{"compound": "(103)-oriented LuOF surface", "space_group": "P4/nmm, tetragonal", "method": "r²SCAN", "surface energy [J/m²]": 1.06}
{"compound": "Li2IrO3", "space_group": "C2/c", "system": "(101) surface", "method": "the study of adsorption in HSE06 (starting from r2SCAN's structures)", "adsorption energy of CO by HSE06 [eV]": -2.08}
{"compound": "rock-salt BaO", "method": "SCAN", "net moment [μB per atom]": 0.00}
{"compound": "LiAsTeO₆", "space_group": "P312, trigonal", "method": "HSE", "calculated band gap [eV]": 4.73}
{"compound": "CaMnTeO6", "space_group": "P312", "system": "(0001) surface", "method": "r2SCAN+U", "surface energy [J/m²]": 1.02}
{"compound": "In₂TeO₅", "space_group": "Pnma, orthorhombic", "method": "r²SCAN", "net moment [μB per atom]": 0.00}
{"compound": "In3BiTe", "space_group": "P21/m", "system": "(102) surface", "method": "r2SCAN+rVV10", "surface energy [J/m²]": 0.39}
{"compound": "Ca₂Sn", "space_group": "P-62m, hexagonal", "method": "r2SCAN+rVV10", "density [g/cm³]": 3.45, "energy above competing phases [meV/atom]": 32, "cohesive energy [eV/atom]": 3.37, "experiment": "Ca2Sn (Pnma): density 3.47 g/cm³ (single crystal, 273 K)"}
{"compound": "CsInH₄", "space_group": "Pnma, orthorhombic", "method": "r²SCAN", "energy of formation [eV per atom]": -0.15}
{"compound": "B₂SO₆", "space_group": "P2₁/c, monoclinic", "method": "r²SCAN", "shear modulus [GPa]": 21, "Young's modulus [GPa]": 51}
{"compound": "Li₂Fe₃Ni₁₈B₆", "space_group": "R-3m, rhombohedral", "method": "r²SCAN", "largest atomic moment [μB]": 3.11, "magnetisation [T]": 0.52, "size of the spin polarisation at Fermi level [%]": 23, "lead of parallel spins over the best other order [meV per magnetic atom]": 32}
{"compound": "NaSr₂Nb₃Ru₈Sn₅", "space_group": "P4/mmm, tetragonal", "method": "r2SCAN+rVV10", "bulk modulus [GPa]": 66}
{"compound": "Ca₂ThO₃", "space_group": "P6₃/mmc, hexagonal", "method": "r²SCAN", "shear modulus [GPa]": 71, "Young's modulus [GPa]": 178}
{"compound": "Ca2InThTe4", "space_group": "I4/mmm", "method": "r2SCAN+rVV10", "energy of formation [eV per atom]": -1.33}
{"compound": "KGd(CO3)2", "space_group": "R-3", "method": "HSE", "calculated least direct gap [eV]": 6.17}
{"compound": "Hg3Cd5P16", "space_group": "P1", "method": "HSE", "calculated band gap [eV]": 1.07}